β-Si3N4(0001) with 6.0 OH and 6.0 NH per nm², H2O adsorbed on a full inhibitor layer of (dimethylamino)trimethylsilane (bound by SiMe3(NMe2) + H* → SiC3H9* + C2H7N; 2.0 per nm²), 1.50 nm² cell by r2SCAN+rVV10 (remark: the slab has a lower form) → shortest H–O distance between the molecule and the surface (H in the molecule, O in the surface) 1.83 Å, shortest O–H distance between the molecule and the surface (O in the molecule, H in the surface) 2.26 Å, Q_Bader(adsorbate) -0.02 e
SiOCH model surface of methylated a-SiO2 (2.8 Si-CH3/nm², 1.4 OH/nm²), bis(ethylcyclopentadienyl)ruthenium adsorbed on a full inhibitor layer of (tert-butyl)(dimethylamino)dimethylsilane (bound by SiMe2(tBu)(NMe2) + H* → SiC6H15* + C2H7N; 0.7 per nm²), 1.45 nm² cell by r2SCAN+rVV10 (remark: one patch of a glass that a learned potential made; the slab may have a lower form) → shortest H–O distance between the molecule and the surface (H in the molecule, O in the surface) 2.46 Å, precursor Ru height above the top non-hydrogen atom of the undisturbed layer -1.1 Å, Q_Bader(adsorbate) 0.01 e
amorphous TiO2 with 4.1 OH per nm², tetrakis(dimethylamido)titanium adsorbed on a full inhibitor layer of bis(dimethylamino)dimethylsilane (bound by SiMe2(NMe2)2 + H* → SiC4H12N* + C2H7N; 2.0 per nm²), 1.46 nm² cell by r2SCAN+rVV10 (remark: one patch of a glass that a learned potential made) → shortest H–O distance between the molecule and the surface (H in the molecule, O in the surface) 2.34 Å, precursor Ti height above the top non-hydrogen atom of the undisturbed layer 0.9 Å, Q_Bader(adsorbate) 0.02 e
a-Al2O3 (7.2 OH/nm²), bis(ethylbenzene)molybdenum adsorbed on a full inhibitor layer of (dimethylamino)trimethylsilane (bound by SiMe3(NMe2) + H* → SiC3H9* + C2H7N; 2.7 per nm²), less one molecule per cell,, 1.11 nm² cell by r2SCAN+rVV10 (remark: crowded by its periodic images; one patch of a glass that a learned potential made; the slab has a lower form) → shortest H–O distance between the molecule and the surface (H in the molecule, O in the surface) 2.37 Å, precursor Mo height above the top non-hydrogen atom of the undisturbed layer 1.5 Å, Q_Bader(adsorbate) 0.00 e